DFT results

- amorphous InGaZnO4, O atom (bonded to 3 In and 1 Zn; to 2 In and 1 Zn without the defect; 2.65 Å from the defect) at an O vacancy holding two H (charge 0; as two H on metals; the missing O was bonded to 2 In and 1 Zn; nearest metals In at 2.0 Å, In at 2.4 Å, Zn at 3.2 Å, Ga at 3.3 Å and Ga at 3.6 Å): DFT (r2SCAN) (remark: such values missed their lab check; a learned potential made the glass) quadrupole coupling C_Q of ¹⁷O 2.32 MHz, field-gradient asymmetry η 0.82